Calculated properties

Crystal; Space group; Functional; Remark; Formation energy per atom [eV/atom]
ScPd4As2; No. 136; PET-OMAD-S (machine-learned potential); -; -0.63
BaSrYTaO6; No. 82; HSE06 hybrid DFT; -; -3.32
VCr5Mo; No. 11; BEEF-vdW; -; 0.01
SrMg6La5; No. 71; HSE06 hybrid DFT; doubtful: it includes the strain energy of another functional's geometry; -0.14